First-principles data

crystal, symmetry, case, theory, V/N [Å³ per atom]
Ni3PSr4, Pmm2, -, hybrid DFT (HSE06), 26
CrFeIr2, Pmmm, +2% (001) biaxial strain, DFT (LDA), 13
GeSiTaW2, Pmc21, -, PET-MAD-S 1.6 (machine-learned potential), 15
Ca2ZrS2Se2, I4/mmm, -, PET-MAD-S 1.6 (machine-learned potential), 26